Simulation summary

wurtzite GaN [P63mc, hexagonal], F–Sn complex (F_i–Sn_Ga), charge +1, spin 1/2, about C1 symmetry, nucleus: Ga with 4 N at 1.92 to 1.97 Å, 1.94 Å from the atom with the most spin by hybrid DFT (HSE06) (remark: the isotropic part lacks core polarization) -> gallium-69 hyperfine parameter along the principal axis of weakest coupling -73.6 MHz, middle principal value of A(⁶⁹Ga) by magnitude -75.4 MHz, largest-magnitude principal value of the ⁶⁹Ga hyperfine tensor -80.3 MHz
the reaction RuO(dmbd)* → Ru(dmbd)* + O* on Ru(10-11), dmbd: 2,3-dimethylbutadiene by rev-vdW-DF2 -> modulus of the imaginary harmonic frequency of the transition structure on a rigid slab 104 cm-1, q_ads(TS), net Bader charge -0.94 e, zero-point energy correction to the forward activation energy -0.02 eV
(0001)-oriented wurtzite-type Al0.86B0.14N between Mo-terminated MoN(0001) electrodes at zero bias, 8 cation planes thick, ordered alloy with zigzag chains of the rarer cation, NiAs-type MoN strained to fit the film, single domain, planes counted from the interface that the polarization points away from by r2SCAN+rVV10 (remark: not checked against measurements; the electrode is strained by up to 6.4%; an interface reacted) -> mean QTAIM charge of the cations in cation plane 7 2.36 e, mean QTAIM charge of the cations in cation plane 8 1.95 e
otherwise adsorbate-free GaP(110) surface, reaction C2H5* → H* + C2H4(g) (β-hydride elimination; the group's β H atom goes to a surface P atom that is bonded to its site) at two bonded surface atoms (Ga-C2H5 and bare P), 1.25 nm² cell by RPBE//r2SCAN+rVV10 (remark: not checked against measurements) -> E_rxn to fully separated products 0.66 eV, ΔE(ads. products), pre-desorption reaction energy 0.70 eV, E_des of the gaseous product -0.05 eV
aqueous conversion of [Ba(C6H5O7)(H2O)5]⁻ (square antiprismatic, singlet, ligand bound by 1 alcohol OH and 2 carboxyl O, protonated at coordinated alcohol O) to [Ba(C6H5O7)(H2O)5]⁻ (dodecahedral, singlet, ligand bound by 1 alcohol OH and 2 carboxyl O, protonated at coordinated alcohol O), ligand, in any protonation state: citrate by ωB97M-V/SMD//B3LYP-D4 with 12 explicit outer waters and a learned potential's vibrations (remark: not checked against measurements; unsure by about 10 kJ/mol) -> standard Gibbs energy change (ΔG°, 25 °C) 32.0 kJ mol⁻¹
HfZrO4 [Pc, monoclinic], Y–Y complex (Y_Zr–Y_Hf), polar orthorhombic phase, Hf and Zr in alternate (001) planes, charge -1, spin 1/2, about C1 symmetry, nucleus: Y with 7 O at 2.20 to 2.34 Å, part of the defect, 3.9 Å from the atom with the most spin by PBEsol on HSE06 geometries (remark: this charge is never the stable one) -> spin density integrated over the atom's Voronoi cell 0.000 electrons
α-cristobalite SiO2(101) surface with 4.9 single silanol groups per nm², band of the torsion of OH bonded to Si (one mode per cell) at the reacting site before the step Hf-O-H* + SiH(NMe2)3 → Hf-O-SiH(NMe2)2* + HNMe2 (earlier: HfCl4 binds at O-H and loses Cl as HCl, then H2O replaces the grafted group's Cl with OH, releasing HCl (three times)), 1.6 nm² cell by rev-vdW-DF2 (remark: not checked against measurements) -> per-cell infrared absorption intensity for light polarized normal to the surface 25 km/mol
NiSi2 [Fm-3m, cubic], interstitial Na diffusion by optB86b-vdW on r2SCAN geometries (remark: not checked against measurements) -> migration energy for three-dimensional diffusion 2.14 eV, formation energy of the highest transition state for Na migration, referenced to bulk Na 5.13 eV
Ir in place of one Si atom 1.4 Å below the Si-terminated MnP-type RhSi(011) surface, axes b < a < c by RPBE on rescaled rev-vdW-DF2 geometries (remark: the same calculation in rev-vdW-DF2 missed its lab check on pure metals) -> E_sub (Ir replacing Si, solid Ir and Si as references) 3.01 eV, segregation energy relative to the equivalent site 4.2 Å below the surface (negative if this site is favored) -0.58 eV
atomic H adsorbed on Si-terminated tetragonal WSi2(112) precovered with 4.8 Cl per nm², 1.24 nm² cell by rev-vdW-DF2 -> minimum adsorbate–surface H–W distance 1.74 Å
amorphous InGaZnO_x (In/Ga/Zn molar ratio 2/1/3), metal with a share of the trapped electrons at an O vacancy (charge 0) by LAK ΔSCF on r2SCAN geometries (remark: not checked against measurements; a learned potential made the glass; some sites may ionize in a larger cell) -> mean shift in Ga 2p core-electron binding energy (ΔCEBE) across 7 sites where the atom is gallium, measured from that element's average in the defect-free film -0.65 eV, Ga 2p BE shift vs. the defect-free film's Ga mean (lowest of 7 Ga sites) -1.42 eV, Ga 2p core-level binding energy shift relative to the Ga average in the defect-free film (maximum over 7 sites where the atom is Ga) -0.39 eV, site-to-site variation (1σ) in the Ga 2p core-level shift across the 7 sites where the atom in question is Ga 0.35 eV
intermediate in the aqueous cleavage of the Si-O bond of Si(OH)3-OPO(OH)2 (a cluster model of phosphosilicate glass) by OH⁻ with N(CH3)4⁺, 3 further explicit waters, etchant at 1 mol/L, its parts already together, associative path; at this point: adduct by B3LYP-D4/C-PCM -> Si–O distance to the leaving group 1.825 Å